{"formula": "baddeleyite (ZrO₂)", "case": "Si on the Zr site (SiZr), charge -1, spin 1/2, about C1 symmetry, nucleus: O with 1 Si at 1.69 Å and 2 Zr at 2.15 to 2.16 Å, 1.69 Å from the atom with the most spin", "xc": "r2SCAN on HSE06 geometries", "remark": "in a test radical the isotropic part was over 25% off the all-electron value", "isotropic ¹⁷O hyperfine coupling a [MHz]": -32.1, "axial ¹⁷O hyperfine coupling b (A∥ = a + 2b) [MHz]": -7.88}
{"formula": "Sc-substituted rutile TiO₂ (8-f.u. supercell, 2 Sc_Ti, 1 oxygen vacancy)", "case": "(110) layer lattice-matched by strain to SnO₂, lowest in energy of the arrangements tried, Cm space group, parent rutile cell axes with a ≤ b", "xc": "LDA", "remark": "not checked against measurements; for one orientation of the dopants", "lattice constant a [Å]": 4.560, "lattice constant b [Å]": 4.619, "lattice constant c [Å]": 3.194, "volume per formula unit [Å³]": 33.63}
{"formula": "gas-phase reaction VOCl3 + H2O → VOCl2(OH) + HCl", "xc": "transition-state theory on ωB97M(2)//PBE0-D3(BJ)", "remark": "not checked against measurements; the barrier from the reactants' complex may be much higher", "log10 of the rate per molecule in s⁻¹ under 100 Pa of the co-reactant (200 °C)": -4.2, "log10 of the rate per molecule in s⁻¹ under 100 Pa of the co-reactant (300 °C)": -2.9, "log10 of the rate per molecule in s⁻¹ under 100 Pa of the co-reactant (400 °C)": -2.0}
{"formula": "a-InGaZnO₄", "case": "O atom (bonded to 1 In, 1 Ga and 1 Zn; to 1 In, 1 Ga and 2 Zn without the defect; 2.98 Å from the defect) at an O vacancy (charge +2; the missing O was bonded to 1 In and 3 Zn; nearest metals Zn at 2.2 Å, In at 2.2 Å, Zn at 2.4 Å, Zn at 2.5 Å and Zn at 3.3 Å)", "xc": "r2SCAN", "remark": "not checked against measurements; a learned potential made the glass; without the cell's charged background, about 0.2 eV higher per unit of positive charge; with the core hole its sign may differ", "initial-state O 1s binding-energy shift (relative to its element's mean in the defect-free film) [eV]": 0.00, "initial-state O 1s binding-energy shift (relative to the same atom without the defect) [eV]": 0.18}
{"formula": "a-SiO₂ (4.1 OH/nm²)", "case": "reaction [C5H9O2]* + Ru(tmm)(CO)3 → [C5H9O2]Ru(tmm)(CO)2* + CO (Ru(tmm)(CO)3 = tricarbonyl(trimethylenemethane)ruthenium) at a full inhibitor layer of pivalic acid (bound by tBuCOOH + OH* → C5H9O2* + H2O; 2.8 per nm²), 1.45 nm² surface unit cell, gas-phase pressure of 10 Pa", "xc": "transition-state theory on ωB97M-V//r2SCAN+rVV10", "remark": "not checked against measurements; an unconfirmed saddle; one patch of a glass that a learned potential made; the slab has a lower form; with estimated vibrations", "Arrhenius activation energy of the reaction from the adsorbed state (250 °C) [eV]": 1.95, "log10 of the rate constant of the reaction from the adsorbed state in s⁻¹ (250 °C)": -6.9, "log10 of the reverse rate constant in s⁻¹ (250 °C)": 8.4, "log10 of the reaction probability per collision (250 °C)": -18.5}
{"formula": "delta-Al₃Pd₂", "xc": "r2SCAN + Boltzmann transport", "remark": "this method missed its lab check", "phonon-limited resistivity at 373 K (along a) [μΩ cm]": 7.27, "phonon-limited resistivity at 373 K (along c) [μΩ cm]": 10.1, "phonon-limited resistivity at 373 K (averaged over directions) [μΩ cm]": 8.02}
{"formula": "a free-standing (111) film of 5 cation layers cut from monoclinic (P21/c) HfO2", "case": "with 3 NH3 taken up on each face per 49 Å² cell", "xc": "r2SCAN+rVV10", "remark": "not checked against measurements", "mean bond length of O bound to 4 cations (at the surface) [Å]": 2.19, "mean Bader charge of O bound to 4 cations (at the surface) [e]": -1.35}
{"formula": "180-degree domain wall lying in (010) in ferroelectric Pca21 Hf₀.₅Zr₀.₅O₂", "case": "with the tetragonal pattern reversed and the polar layers shifted by half a cell, cations ordered in planes that alternate along c, at -1% biaxial strain across the polar axis", "xc": "PBEsol", "remark": "not checked against measurements", "wall energy [mJ/m²]": 257.8, "barrier for the whole wall to move one step (with oxygen staying in its cation tetrahedron) [mJ/m²]": 446.5, "change in polarization across the wall (with oxygen staying in its cation tetrahedron) [μC/cm²]": 115.0}